First-principles data

Q: What does r2SCAN give for cubic Ge2Ni6Y3 (Im-3m, No. 229)?
A: The enthalpy of formation is -0.56 eV per atom.

Q: What does HSE06 give for monoclinic Li4O6PdSn (C2, No. 5)?
A: The calculated lowest direct bandgap is 3.80 eV, the calculated band-gap energy (incl. SOC) is 3.63 eV and the calculated smallest direct gap including spin–orbit coupling (SOC) is 3.80 eV.